Within HSE06 hybrid DFT, W on Ga's site near the interface of amorphous Al2O3 on β-Ga2O3(-201) (7.0 Å into the β-Ga2O3 from interface 1) (remark: one site in one model; shallow levels aren't counted) is found to have a favored defect charge state with the Fermi level at EV of β-Ga2O3 of 3 e and an equilibrium charge state for EF at EC of β-Ga2O3 of 0.00 e. interstitial H defect near the a-SiO2/β-Ga2O3 interface with (-201) orientation (1.6 Å into the amorphous SiO2 from interface 2, bonded to 1 O at charge +1, bonded to 1 Ga at charge -1) was studied in TASK (remark: one site in one model; shallow levels aren't counted; its depth differs with its charge), where its favored defect charge state with the Fermi level at EV of β-Ga2O3 equals 1 e and its equilibrium charge state for EF at EC of β-Ga2O3 equals -1 e.